A (100) slab of YbNi2Si2 (I4/mmm, No. 139) (film thickness 3.9 Å) was studied in DFT (PBEsol), where its surface energy per unit area equals 1.8 J/m².
A thin (100)-oriented layer of K2NaScF6 (thickness ≈ 12 Å, Cl substituted for the outermost F) was studied in DFT (PBEsol), where its nearest-neighbor distance averaged over all atoms equals 2.194 angstrom, its distance between the outermost atomic planes equals 12.42 angstrom and its minimum distance d_min from a substitution site to any atom in the rest of the slab equals 2.377 angstrom.
Within r2SCAN+SOC, the (101) surface of Sc3Pt2In (P4/mmm) (9.4 Å film) is found to have a WF of 3.8 eV.
A 2D sheet of Ta2TiPt2Se10 (Cm, No. 8) (1 layer thick) was studied in r2SCAN+D3(BJ), where its WF equals 5.2 eV.